Simulation summary

According to DFT (PBEsol), Ag1 Al1 Cu2 Li4(11-20) (R-3m) (d_slab = 6.4 Å) has a work function Φ of 3.6 eV.
At the DFT (r2SCAN) level, neutral V_Si (site 1 of 3) in C4 Mo1 Si3 (P3m1) (calculated in a cell of 32 atoms) (remark: doubtful: the average over energy may be far from the value at the Fermi level itself, and can even change the other way) shows a N(E) within ~0.4 eV of EF of 0.258 states/eV per atom.
According to DFT-LDA, the (010) surface of monoclinic ZrO2 (P21/c) (10.5 Å film) has an IP of 4.0 eV.
According to DFT (PBEsol), a neutral Co-on-Zn antisite (site 1 of 3) in Co2Zn11 (I-43m) (26-atom cell) has a N(E) within ~0.4 eV of EF of 0.490 states/eV per atom, a spin polarization near the Fermi level of -19.23 % and a largest atomic spin magnetic moment of 0.906 μ_B.